Simulation summary

At the MACE-MPA-0 (machine-learned potential) level, RePdAs (P-62m) (remark: doubtful: it relaxed to a cell whose proportions differ from the given one's by over 8%) shows a lowest q = 0 optical phonon frequency ν$_{opt}$ (minus sign if imaginary) of 28.60 cm⁻¹.
At the DFT-PBEsol level, Cd1 Hg5 Sb4 (P-42m, tetragonal) shows a volumetric mass density of 8.652 g/cm³, an average nearest-neighbor distance of 2.918 angstrom, a unit-cell edge length a of 6.753 angstrom, a unit cell dimension c of 6.745 angstrom and an average distance from the Hg site to the atoms in its nearest-neighbour shell of 3.054 angstrom.